Computed values

* amorphous Ga-Zn oxide (Ga:Zn = 1:1), O atom (bonded to 3 Ga at 1.83 to 1.93 Å), defect-free, quenched sample 7: r²SCAN with semicore states (remark: such values missed their lab check; a learned potential made the glass) electric quadrupole coupling constant C_Q of the O-17 nucleus 5.75 MHz
* Si(100)-(2×1) surface with every surface dimer terminated by one Br per atom, etch step (*Si)2SiBr2 + Br(g) → (*Si)SiBr3 + *Si• (Br• breaking the Si-Si back bond; once the site has reacted with 1 Br2), lateral cell area of 1.18 nm²: HSE06-D3(BJ)//r²SCAN+rVV10 with a ωB97M-V cluster correction (remark: not checked against measurements; includes the strain of a crowded layer; one ligand starts as a bridge to another atom; other bonds change too; without the halogen atom's spin-orbit coupling) reaction energy with the separated reactants as the zero of energy -1.36 eV
* MgO (magnesium oxide), H$_\text{i}$–Ti$_\text{Mg}$ complex, charge 0, spin 1/2, about Cs symmetry, nucleus: O with 5 Mg at 2.11 to 2.12 Å and 1 Ti at 2.18 Å, 2.18 Å from the atom with the most spin: r²SCAN on HSE06 geometries (remark: in a test radical the isotropic part was over 25% off the all-electron value) Fermi contact hyperfine coupling a$_{iso}$ of ¹⁷O -1.43 MHz, A$_{dip}$(¹⁷O) (A∥ = A$_{iso}$ + 2A_dip) -2.40 MHz
* ZnSe (zinc selenide), point defect P$_\text{Se}$, ground-state configuration in each charge state: HSE06 hybrid DFT (remark: not checked against measurements) Fermi level above E$_{V}$ at which the stable charge state changes between +1 and 0, for a hydrostatic volume change of -1.5% 0.240 eV, E$_{v}$-referenced +1/0 charge-state transition energy at -2% biaxial strain in the (001) plane, most favourable orientation 0.284 eV, thermodynamic transition level (+1/0) relative to the valence band maximum, uniaxial stress along [110] giving -1% strain, energetically preferred orientation 0.316 eV
* wurtzite GaN (space group P63mc), S on N's site next to a vacancy of Ga, in its lowest form at each charge: DD-r²SCAN (remark: not checked against measurements) lowest principal elastic dipole moment at charge 0 (positive sign: defect expands the lattice) 8.1 eV, intermediate eigenvalue of the elastic dipole tensor in charge state 0 (positive for lattice expansion) 13.0 eV, P$_{1}$ in the 0 charge state (elastic dipole principal values ordered P$_{1}$ ≥ P$_{2}$ ≥ P$_{3}$, positive for dilatation of the crystal) 15.1 eV
* 5-atom platinum cluster on the (111) surface of rhodium, lowest-energy isomer identified, without surface reaction: RPBE (remark: the same calculation in r2SCAN+rVV10 missed its lab check; a larger cell may hold a lower, longer shape) binding energy per atom relative to isolated adatoms (positive = bound) 0.40 eV, adatom detachment energy (one atom, final state an isolated adatom) 0.69 eV, energy per atom relative to the bulk metal 0.38 eV, average binding energy per atom of the supported cluster, free-atom reference (positive = bound) 4.45 eV, fragmentation energy into adsorbed clusters of 3 and 2 atoms 0.69 eV
* Ag (silver) (space group #225), vacancy-mediated hafnium diffusion, substitutional on the Ag site, paired with V_Ag: PBEsol on r²SCAN geometries (remark: the same calculation in r2SCAN missed its lab check on differences between solutes) Q with thermal equilibrium vacancies 2.05 eV, E$_{a}$ for diffusion at constant c$_{v}$ 1.06 eV
* amorphous In-Ga-Zn oxide (In:Ga:Zn = 3:1:1), O atom (bonded to 2 In, 1 Ga and 1 Zn; 3.94 Å from the defect) at interstitial H (charge -1; as a hydroxyl; nearest metals Ga at 2.4 Å, Zn at 2.5 Å, In at 2.6 Å, In at 2.8 Å and In at 2.9 Å): r2SCAN meta-GGA (remark: not checked against measurements; a learned potential made the glass; it may ionize in a larger cell; metals trap two of the electrons, and in HSE06 such forms are almost never as stable as charge +1; includes a lasting rearrangement of the glass; without the cell's charged background, about 0.2 eV higher per unit of positive charge; with the core hole its sign may differ) initial-state O 1s core-level binding energy shift relative to the O average in the defect-free film 0.19 eV, O 1s binding energy shift without final-state effects, relative to the same atom in the absence of the defect -0.06 eV
* cleavage of the Si–Si bond in the Si cluster model Si(SiH$_{3}$)(OH)$_{2}$-SiH$_{3}$ by aqueous HF$_{2}$⁻, A-type (associative) path, +1 explicit H2O, 1 M etchant: LC-ωPBE-D3(BJ)/SMD//B3LYP-D4 (remark: this method missed its lab check; with so few waters the separated reactants lie too high, so the etchant seems too reactive) ΔG of the reactant complex vs. separated reactants (25 °C) 10.7 kJ mol⁻¹, relative free energy ΔG of the adduct IM1 at 25 °C (separated reactants taken as zero) 31.6 kJ mol⁻¹, Gibbs free energy of TS2 (Si–Si bond cleavage) relative to the separated reactants at 25 °C 77.1 kJ mol⁻¹, relative Gibbs energy ΔG of INT2 (bond cleaved, incoming group bound to the central atom, 25 °C, separated reactants as zero) 53.5 kJ mol⁻¹, Gibbs free energy of TS3 (2 H transfers) relative to the separated reactants at 25 °C 56.2 kJ mol⁻¹, Gibbs free energy of the product complex relative to the separated reactants at 25 °C -89.5 kJ mol⁻¹
* gas-phase ligand exchange Cu(P(CH3)3)(acac) + SiH3N(CH3)2 → Cu(N(CH3)2)(P(CH3)3) + SiH3OC(CH3)(CHC(CH3)(O)), acac: acetylacetonate: r²SCAN-D4//ωB97X-D3(BJ) (remark: not checked against measurements; the saddle lies below the separated products) Δ‡H at 298 K (singlet PES, referenced to separated reactants) 28.0 kJ mol⁻¹
* initially unpassivated 4H-SiC(11$\bar{2}$0) with 3.7 nm⁻² adsorbed Cl, lateral cell area of 1.07 nm²: rev-vdW-DF2//r²SCAN+rVV10 (remark: r2SCAN+rVV10 missed its lab check on level shifts) change in vacuum level on surface modification, aligned to the potential in the slab interior 0.52 eV
* antiparallel bilayer of H-WTe2 in AbA CbC stacking, stacking written from the bottom layer up, anion sites capitalized: rev-vdW-DF2 (remark: not checked against measurements; sensitive to the choice of valence shells) relative energy with respect to AbA BaB stacking 48.93 meV per unit cell, interlayer distance between facing atomic planes 3.641 angstrom
* transition state of the gas-phase oxidative addition Pt(CH3)2(cod) + H2S → PtH(CH3)2(cod)(SH), singlet path; cod: 1,5-cyclooctadiene: ωB97X-D3(BJ) abs(ν$_{imag}$) 332 cm-1, Hirshfeld fragment charge (first reactant) 0.05 e
* amorphous In-Zn oxide (In:Zn = 5:1), In atom (neighbours O at 2.10, 2.12, 2.13, 2.14 and 2.37 Å; nearest metal In at 3.11 Å; 2.0 Å from the defect) with the most spin in its sphere at an O vacancy with one H 3.6 Å away (charge 0; as H on metal; the missing O was bonded to 4 In; the metals nearest to the vacant site are In at 2.0 Å, In at 2.2 Å, In at 2.4 Å, In at 2.5 Å and In at 3.5 Å): LAK on r²SCAN geometries (remark: not checked against measurements; a learned potential made the glass; it may ionize in a larger cell; the isotropic part lacks core polarization; this form is never the stable one in HSE06) isotropic ¹¹⁵In HFCC 1433 MHz, smallest-magnitude principal value of the ¹¹⁵In hyperfine tensor 1377 MHz, intermediate-magnitude principal value of the ¹¹⁵In hyperfine tensor 1380 MHz, ¹¹⁵In hyperfine interaction along the principal axis of strongest coupling 1542 MHz
* amorphous 1:4:1 indium-gallium-zinc oxide, O atom (of a hydroxyl; neighbours Ga at 1.85 Å (which has 4 O), In at 2.22 Å (6 O); H at 0.969 Å; 0.97 Å from the defect) at interstitial H (charge +1; as a hydroxyl; nearest metals Ga at 2.5 Å, In at 2.7 Å, Ga at 2.8 Å, In at 3.1 Å and Ga at 3.2 Å): LAK with a full core hole on r²SCAN geometries (remark: such values missed their lab check; a learned potential made the glass) E$_{onset}$(with defect) − E$_{onset}$(without defect) for the same atom's O K-edge absorption 2.18 eV, centre-of-gravity shift of the O K-edge absorption spectrum with respect to the same atom in the defect-free cell 0.90 eV
* beta-gallium oxide, Zn$_\text{Ga}$–N$_\text{O}$ complex, charge +3, at a 4-fold site of Ga and a 3-fold site of O, C1 but nearly Cs symmetry, local vibrational mode: the 2nd highest of 2, an asymmetric O-N-O stretch: PBEsol at r²SCAN's lattice (remark: its lab check passed, but had no case like this; may lie within the host's longitudinal optical band) harm. freq. 845 cm-1